First-principles data

Calculations on trigonal Re$_2$NbSe$_2$Te$_4$ (P3m1, #156) with PET-OMat-S (machine-learned potential) (remark: doubtful: it includes the strain energy of another functional's geometry) yield a formation energy of -0.16 eV per atom.

Calculations on Al2S2Se (I41md) with r²SCAN (remark: doubtful: it includes the strain energy of another functional's geometry) yield a formation energy of -1.18 eV per atom.

With WC, we obtain for orthorhombic Sc-Pt-Au-Cu compound ScPtAuCu (Pmmm, #47) (remark: doubtful: it includes the strain energy of another functional's geometry) a formation energy of -0.62 eV per atom.

With AM05, we obtain for trigonal Au-Ag-In-Sn compound AuAg$_2$InSn$_4$ (P$\bar{3}$m1, #164) (remark: doubtful: it includes the strain energy of another functional's geometry) a formation energy of -0.01 eV per atom.

With GGA-PBEsol, we obtain for tetragonal Lu-Sc-In compound Lu$_4$ScIn$_5$ (P4/mmm, #123) a formation energy of -0.45 eV per atom.

With SevenNet-l3i5 (machine-learned potential), we obtain for orthorhombic La-Bi compound LaBi$_2$ (Cmcm, #63) a formation energy of -0.76 eV per atom.

Calculations on rhombohedral CuSiPS (R3m, #160) with RPA@r2SCAN yield a formation energy of -0.45 eV per atom.

With SevenNet-l3i5 (machine-learned potential), we obtain for trigonal Co-Pd-Ni compound Co$_7$PdNi$_2$ (P3m1, #156) a formation energy of 0.01 eV per atom.

With r²SCAN, we obtain for tetragonal Rh-Co-Ni-Ga compound RhCo$_3$Ni$_2$Ga$_6$ (I4/mmm, #139) (remark: doubtful) a formation energy of -0.33 eV per atom.

With r2SCAN+rVV10, we obtain for TiNi6Ge (P4/mmm) a formation energy of -0.37 eV per atom.

Calculations on rhombohedral Ru-Pd-Ga compound Ru$_3$PdGa$_4$ (R$\bar{3}$m, #166) with GGA-PBEsol yield a formation energy of -0.45 eV per atom.

Calculations on trigonal Cu-Au compound Cu$_7$Au$_2$ (P$\bar{3}$1m, #162) with SevenNet-l3i5 (machine-learned potential) yield a formation energy of 0.02 eV per atom.

Calculations on orthorhombic Hf-Zr-Fe-Sn compound Hf$_2$Zr$_4$FeSn$_2$ (Amm2, #38) with WC (remark: doubtful: it includes the strain energy of another functional's geometry) yield a formation energy of -0.39 eV per atom.

Calculations on rhombohedral Sn$_3$ZnS$_4$ (tin zinc sulfide) (R$\bar{3}$m, #166) with GGA-PBEsol yield a formation energy of -0.45 eV per atom.

With r²SCAN, we obtain for monoclinic AlIn$_2$P$_2$As (Cm, #8) a formation energy of -0.48 eV per atom.

Calculations on VHfCN (R3m) with GGA-PBEsol yield a formation energy of -1.15 eV per atom.